First-principles data

| Crystal | Case | Theory | Remark | Average Bader charge of the cations in cation plane 1 [e] | Average Bader charge of the cations in cation plane 2 [e] | Average Bader charge of the cations in cation plane 3 [e] | Average Bader charge of the cations in cation plane 4 [e] | Average Bader charge of the cations in cation plane 5 [e] | Average Bader charge of the cations in cation plane 6 [e] |
|---|---|---|---|---|---|---|---|---|---|
| short-circuited Mo(110)/Pca2_1-HfO2(001)/Mo(110) heterostructure | 8 cation planes thick, bcc Mo strained to fit the film, abrupt single-domain model, polarization counted from cubic fluorite, with 1 O removed for each outermost cation at its top interface, polarized away from the top interface, planes counted from the interface that the polarization points away from | r2SCAN+rVV10 | not checked against measurements | 2.11 | 2.65 | 2.65 | 2.65 | 2.66 | 2.66 |